Calculated properties

Crystal  Case  Theory  Remark  Shortest bond length Pt-C [Å]  Longest bond length Pt-C [Å]  Bond length Pt-N (to the surface) [Å]  Height above the adsorbate-free surface's top heavy atom [Å]
clean β-Si3N4(0001) surface  Pt atom (bonded to 5 C, and to N of the surface) of intact adsorbed Pt(MeCp)Me3, coverage 0.67 per nm²  r²SCAN+rVV10  the surface is metastable, as it has a lower form; partly dissociated, with a bond stretched by over 18%; at best metastable, as a reacted form is lower  1.99  2.51  2.30  2.1